Crystal, Symmetry, Functional, Remark, Result
Tl-2212 (Tl₂Ba₂CaCu₂O₈), -, r2SCAN+U, -, ΔEf -1.7 eV atom⁻¹
Y₇In₃N₂, Cmmm, r²SCAN, -, unscreened free-electron (Drude) plasma energy 2.12 eV; minimum Drude plasma frequency over polarization directions 1.94 eV; first (lowest) plasmon energy 8.41 eV; solar-weighted absorptance of an optically thick sample 51 %; T_vis of a 10 nm film 25 %; width of the photon-energy range with hyperbolic dispersion 0.00 eV
Sc3Ag2Al, Cmmm, r²SCAN, -, width of the photon-energy range with hyperbolic dispersion 0.00 eV; mean imaginary dielectric constant ε₂ due to interband transitions at wavelengths of 800 to 2500 nm 23
RbTmGeTe₃, P2₁/m, r2SCAN+rVV10 shifted to the HSE06 gap, 4f levels left out, "calculated offset of the absorption onset above the band gap 0.20 eV; E_onset (direct absorption, α = 10/μm) 1.83 eV; α_dir(589 nm) 16 per μm; ideal solar cell efficiency for a 0.5 μm thick absorber with direct absorption only 25.7 %"